Computed values

Within rVV10, Sb12Se2Te21 in P1 (dopants on nearby sites) is found to have a shortest distance between the two Se atoms of 4.778 Å. Rb2K4Tl2SeCl7 in C2/m (dopants on nearby sites) was studied in HSE06, where its shortest distance between the two Se atoms equals 3.860 Å.